DFT results

| Formula | Space group | Functional | Result |
|---|---|---|---|
| C15H11NO3S | P-1 | r2SCAN+rVV10 | V$_{zz}$ at the N nucleus -7.85 ×10²¹ V/m²; asymmetry parameter η of the N EFG tensor 0.42; magnitude of the N quadrupole coupling constant 3.88 MHz; highest pure quadrupole resonance frequency of nitrogen 3.31 MHz; V$_{zz}$ at the S nucleus -34.1 ×10²¹ V/m²; asymmetry parameter η of the S EFG tensor 0.79 |
| niobium gallium boride Nb$_{2}$GaB | #194 | DFT (r2SCAN) | boron 2p occupation number per atom 2.4; DOS-weighted average of E − E$_{F}$ over occupied B 2p states -2.88 eV |
| NbRhPt$_{14}$ intermetallic | #123 | DFT (r2SCAN) | mean net atomic charge of Nb from Bader analysis 1.76 e; mean net atomic charge of Rh from Bader analysis 0.29 e; mean net atomic charge of Pt from Bader analysis -0.15 e |
| lanthanum cobalt boride La$_{5}$Co$_{2}$B$_{6}$ | #166 | DFT (r2SCAN) | volume per atom 17.0 Å³ per atom |
| orthorhombic AgInSe$_{2}$ | - | r2SCAN+rVV10 | splitting of the top two valence bands 0.02 eV |
| praseodymium ruthenium phosphide Pr$_{5}$Ru$_{19}$P$_{12}$ | #189 | DFT (r2SCAN) | intraband plasma frequency 1.96 eV; r.m.s. Fermi speed 2.28 ×10⁵ m/s; ρ$_{0λ}$ product 31.0 ×10⁻¹⁶ Ω m²; minimum plasma frequency 1.20 eV; max. plasma freq. 2.94 eV; best-axis ρλ 14.2 ×10⁻¹⁶ Ω m² |
| WPt$_{6}$Ag intermetallic | #123 | DFT (r2SCAN) | volume per atom 15.4 Å³ per atom |
| Ni$_{5}$(TeO$_{3}$)$_{4}$Br$_{2}$ | #15 | r2SCAN+U+rVV10 shifted to the HSE06 gap | E$_{onset}$ (direct absorption, α = 1/μm) 4.20 eV; calculated onset energy in excess of the band gap E$_{g}$ 0.26 eV; E$_{onset}$ (direct absorption, α = 10/μm) 4.52 eV; direct optical absorption coefficient α at λ = 589 nm 0.00 per μm; ideal solar conversion efficiency of a 0.5 micron thick PV cell without phonon-assisted absorption 0.0 % |
| Ti$_{5}$Mo intermetallic | #2 | DFT (r2SCAN) | stiffness matrix element C$_{11}$ 212 GPa; stiffness matrix element C$_{12}$ 70.8 GPa; stiffness matrix element C$_{13}$ 84.8 GPa; stiffness matrix element C$_{22}$ 203 GPa; stiffness matrix element C$_{23}$ 115 GPa; stiffness matrix element C$_{33}$ 190 GPa |
| Sr2CoN2 | I4/mmm | DFT (r2SCAN) | m* of holes parallel to the (001) plane 0.73 m0; effective hole mass along the crystallographic c axis 36 m0 |
| SrLa8Co4 | I4/m | DFT (r2SCAN) | shear modulus μ 7.7 GPa; Young's modulus 21.3 GPa; ν 0.38; density 5.75 g/cm^3; bulk modulus 27.4 GPa; A^U 2.1 |
| scandium magnesium hafnium nitride Sc$_{2}$MgHfN | #123 | DFT (r2SCAN) | Sc 3d partial density of states at the Fermi level per eV per Sc atom 0.56; Hf 5d partial density of states at the Fermi level per eV per Hf atom 0.74; N 2p partial density of states at the Fermi level per eV per N atom 0.033 |
| La$_{2}$RhBi$_{4}$ intermetallic | #115 | r2SCAN+rVV10 | stiffness matrix element C$_{11}$ 90.6 GPa; stiffness matrix element C$_{12}$ 75.0 GPa; stiffness matrix element C$_{13}$ 37.4 GPa; stiffness matrix element C$_{33}$ 79.4 GPa; stiffness matrix element C$_{44}$ 18.7 GPa; stiffness matrix element C$_{66}$ 42.9 GPa |
| LiCr$_{2}$AsO$_{6}$ | #146 | r2SCAN+U shifted to the HSE06 gap | E$_{onset}$ (direct absorption, α = 1/μm) 4.35 eV; calculated onset energy in excess of the band gap E$_{g}$ 0.12 eV; E$_{onset}$ (direct absorption, α = 10/μm) 4.52 eV; direct optical absorption coefficient α at λ = 589 nm 0.00 per μm; ideal solar conversion efficiency of a 0.5 micron thick PV cell without phonon-assisted absorption 0.0 % |
| cesium plutonium fluoride CsPuF$_{5}$ | #15 | r2SCAN+U | mean Bader basin volume V$_{Bader}$ of Cs 37.1 Å³; mean Bader basin volume V$_{Bader}$ of Pu 16.8 Å³; mean Bader basin volume V$_{Bader}$ of F 18.4 Å³ |
| CoPd6Cu | Fm-3m | DFT (r2SCAN) | Im ε$_{inter}$ at ħω = 0.5 eV 101; Im ε$_{inter}$ at ħω = 0.75 eV 65; Im ε$_{inter}$ at ħω = 1 eV 42; Im ε$_{inter}$ at ħω = 1.25 eV 32; Im ε$_{inter}$ at ħω = 1.5 eV 26; Im ε$_{inter}$ at ħω = 2 eV 18 |